C on Si's site with added H near the interface of nitrided SiO2 on 4H-SiC(11-20) (0.9 Å into the 4H-SiC from interface 1) was studied in DFT-r2SCAN (remark: one site in one model; the passivant doesn't stay bonded at the defect; this method missed its lab check), where its N-H bond distance, charge state +1 equals 1.015 Å, its ω$_e$ of the N-H stretch, charge state +1 equals 3515 1/cm, its anharmonically corrected N-H stretching frequency, q = +1 equals 3369 1/cm, its harmonic ω(N-D) at charge state +1 equals 2569 1/cm and its N-D local vibrational mode (LVM) frequency with anharmonic correction, charge state +1 equals 2490 1/cm.
Within DFT-r2SCAN, the oxygen vacancy with added NH near the interface of monoclinic HfO$_2$(001) on amorphous SiO$_2$ (2.0 Å into the amorphous SiO2 from interface 1) (remark: one site in one model; this method missed its lab check) is found to have a N-H bond distance, charge state 0 of 1.016 Å, an ω$_e$ of the N-H stretch, charge state 0 of 3504 1/cm, an anharmonically corrected N-H stretching frequency, q = 0 of 3362 1/cm, a harmonic ω(N-D) at charge state 0 of 2560 1/cm and a N-D local vibrational mode (LVM) frequency with anharmonic correction, charge state 0 of 2484 1/cm.